Computed values

compound & symmetry & case & theory & remark & σ_ideal (uniaxial strain, first true-stress peak) [GPa] & engineering strain at the peak of the tensile stress–strain curve [%] \\
\hline
cubic Mo (molybdenum) & No. 229 & uniaxial strain ε_zz, z ⊥ (110), ε_xx = ε_yy = ε_xy = 0 & RPBE & not checked against measurements; in r2SCAN an instability sets in before the peak & 41.1 & 27 \\
cubic TiN (titanium(III) nitride) & No. 225 & uniaxial strain ε_zz, z ⊥ (100), ε_xx = ε_yy = ε_xy = 0 & RPBE & not checked against measurements; in r2SCAN an instability sets in before the peak & 31.6 & 15 \\
cubic InP (indium monophosphide) & No. 216 & uniaxial strain ε_zz, z ⊥ (110), ε_xx = ε_yy = ε_xy = 0 & PBEsol & not checked against measurements & 13.4 & 24 \\
cubic Ir (iridium) & No. 225 & uniaxial strain ε_zz, z ⊥ (111), ε_xx = ε_yy = ε_xy = 0 & PBEsol & not checked against measurements; in r2SCAN an instability sets in before the peak & 55.6 & 18 \\
Ge & Fd-3m & in uniaxial strain normal to (100), lateral lattice held & RPBE & not checked against measurements & 13.8 & 33 \\
Cu & Fm-3m & in uniaxial strain normal to (111), lateral lattice held & PBEsol & not checked against measurements; in r2SCAN an instability sets in before the peak & 25.9 & 24 \\